Calculated properties

Sc$_{8}$B$_{8}$N$_{3}$Cl (P3m1); r2SCAN; weighted surface energy of the Wulff shape: 0.80 J/m2; Wulff area fraction of the main facet family: 76 %; equilibrium crystal shape (ECS) flatness: 6.17; elongation of the equilibrium crystal shape: 1; energy of formation of a 5 nm nanocrystal: -1.219 eV atom⁻¹
ordered Hf$_{0.125}$Ti$_{0.875}$O$_{2}$ (P$\bar{4}$2m); r2SCAN; weighted surface energy of the Wulff shape: 0.84 J/m2; equilibrium crystal shape (ECS) flatness: 1; elongation of the equilibrium crystal shape: 1.27; equilibrium crystal shape (ECS) sphericity Ψ: 0.88; energy of formation of a 5 nm nanocrystal: -3.288 eV atom⁻¹
Ta$_{12}$C$_{11}$Sb (P$\bar{3}$m1); r2SCAN; weighted surface energy of the Wulff shape: 0.88 J/m2; Wulff area fraction of the main facet family: 77 %; equilibrium crystal shape (ECS) flatness: 6.18; elongation of the equilibrium crystal shape: 1; equilibrium crystal shape (ECS) sphericity Ψ: 0.54; energy of formation of a 5 nm nanocrystal: -0.488 eV atom⁻¹
bismuth orthovanadate (I4$_{1}$/acd); r2SCAN; weighted surface energy of the Wulff shape: 0.35 J/m2; Wulff area fraction of the main facet family: 79 %; equilibrium crystal shape (ECS) flatness: 1; elongation of the equilibrium crystal shape: 2.17; equilibrium crystal shape (ECS) sphericity Ψ: 0.79; energy of formation of a 5 nm nanocrystal: -2.044 eV atom⁻¹
Ba2N (R-3m); r²SCAN+rVV10; weighted surface energy of the Wulff shape: 0.35 J/m2; equilibrium crystal shape (ECS) flatness: 1.01; elongation of the equilibrium crystal shape: 1; energy of formation of a 5 nm nanocrystal: -0.536 eV atom⁻¹
Cs4MgAl6F24 (R-3m); r²SCAN+rVV10 (remark: with most of the surface rearranged); weighted surface energy of the Wulff shape: 0.42 J/m2; Wulff area fraction of the main facet family: 53 %; equilibrium crystal shape (ECS) flatness: 2.14; elongation of the equilibrium crystal shape: 1; equilibrium crystal shape (ECS) sphericity Ψ: 0.84; energy of formation of a 5 nm nanocrystal: -3.698 eV atom⁻¹
KNaRh$_{2}$Sn$_{5}$ (I4/mcm), face: (0 0 1); r2SCAN; weighted surface energy of the Wulff shape: 0.50 J/m2; equilibrium crystal shape (ECS) flatness: 1; elongation of the equilibrium crystal shape: 1.04; equilibrium crystal shape (ECS) sphericity Ψ: 0.95; energy of formation of a 5 nm nanocrystal: -0.218 eV atom⁻¹; area fraction of {001} facets in the Wulff shape: 15 %
Ta (Cmmm); r2SCAN; weighted surface energy of the Wulff shape: 2.70 J/m2; Wulff area fraction of the main facet family: 14 %; equilibrium crystal shape (ECS) flatness: 1.02; elongation of the equilibrium crystal shape: 1.02; equilibrium crystal shape (ECS) sphericity Ψ: 0.98; energy of formation of a 5 nm nanocrystal: 0.406 eV atom⁻¹ [expt.: Ta (Im-3m): mean surface energy 2.5 J/m² (at the melting point)]
KSr$_{3}$N$_{6}$ (P4/nmm); r²SCAN+rVV10; weighted surface energy of the Wulff shape: 0.30 J/m2; Wulff area fraction of the main facet family: 53 %; equilibrium crystal shape (ECS) flatness: 2.35; elongation of the equilibrium crystal shape: 1; equilibrium crystal shape (ECS) sphericity Ψ: 0.75; energy of formation of a 5 nm nanocrystal: -0.558 eV atom⁻¹
NaMg6Hf11Cd3ZnB30 (P31m); r2SCAN; weighted surface energy of the Wulff shape: 0.73 J/m2; Wulff area fraction of the main facet family: 78 %; equilibrium crystal shape (ECS) flatness: 6.94; elongation of the equilibrium crystal shape: 1; equilibrium crystal shape (ECS) sphericity Ψ: 0.54; energy of formation of a 5 nm nanocrystal: -0.547 eV atom⁻¹
lead sulphide (R$\bar{3}$m); rev-vdW-DF2; weighted surface energy of the Wulff shape: 0.40 J/m2; Wulff area fraction of the main facet family: 36 %; equilibrium crystal shape (ECS) flatness: 1; elongation of the equilibrium crystal shape: 1.13; equilibrium crystal shape (ECS) sphericity Ψ: 0.95; energy of formation of a 5 nm nanocrystal: -0.472 eV atom⁻¹
YAgSb2 (P4/nmm); r2SCAN; weighted surface energy of the Wulff shape: 0.72 J/m2; Wulff area fraction of the main facet family: 40 %; equilibrium crystal shape (ECS) flatness: 1.1; elongation of the equilibrium crystal shape: 1; equilibrium crystal shape (ECS) sphericity Ψ: 0.95; energy of formation of a 5 nm nanocrystal: -0.564 eV atom⁻¹
Cs2Ba2TiNb2O10 (Cmcm); r2SCAN; weighted surface energy of the Wulff shape: 0.21 J/m2; Wulff area fraction of the main facet family: 82 %; equilibrium crystal shape (ECS) flatness: 7.89
Zr$_{5}$Pb$_{2}$B$_{8}$ (P$\bar{6}$m2); r2SCAN; weighted surface energy of the Wulff shape: 0.64 J/m2; Wulff area fraction of the main facet family: 81 %; equilibrium crystal shape (ECS) flatness: 8; elongation of the equilibrium crystal shape: 1; equilibrium crystal shape (ECS) sphericity Ψ: 0.49
CaTi$_{4}$Sn$_{3}$O$_{12}$ (Pmmn); r2SCAN; weighted surface energy of the Wulff shape: 0.61 J/m2; Wulff area fraction of the main facet family: 40 %; equilibrium crystal shape (ECS) flatness: 1.03; elongation of the equilibrium crystal shape: 1.18; equilibrium crystal shape (ECS) sphericity Ψ: 0.86; energy of formation of a 5 nm nanocrystal: -2.619 eV atom⁻¹
Li$_{14}$MnN$_{5}$ (Cmmm); r2SCAN; weighted surface energy of the Wulff shape: 0.65 J/m2; Wulff area fraction of the main facet family: 46 %; equilibrium crystal shape (ECS) flatness: 1.06; elongation of the equilibrium crystal shape: 2.19; energy of formation of a 5 nm nanocrystal: -0.376 eV atom⁻¹